Simulation summary

| Formula | Symmetry | Theory | Remark | Result |
|---|---|---|---|---|
| Zn₄Hg₂S₅Se | R3m | CAM-B3LYP | - | volume 22.5 Å³ per atom |
| NbHfSi₂O₇ | C2 | CHGNet 0.3.0 (machine-learned potential) | doubtful: it relaxed to a cell whose proportions differ from the given one's by over 8% | bulk modulus 117 GPa |
| Pt₅ZrAs | P4/mmm | HSE06 hybrid DFT | - | calculated band gap 0.00 eV |
| AuCuCs₂I₆ | I4/mmm | SOGGA11 | - | volume 66.7 Å³ per atom |
| BClBrI | P21/m | PET-MAD-S 1.6+D3(BJ) (machine-learned potential) | without LO-TO splitting | top optical phonon 873 cm⁻¹ |
| V₄MoZr | F4̄3m | DFT (PBEsol) | - | density 7.277 g/cm³; mean distance to the nearest neighbour 2.651 Å; lattice constant a 7.093 Å; mean distance from the Mo site to its 16 nearest neighbours 2.973 Å |
| Ni₃Sb | Pm3̄m | DFT (PBEsol) | - | calculated band gap 0.00 eV |
| Pd₃Al | Pm3̄m | EAM (force field) | - | lowest optical phonon at the zone centre (negative if imaginary) 116.8 cm⁻¹ |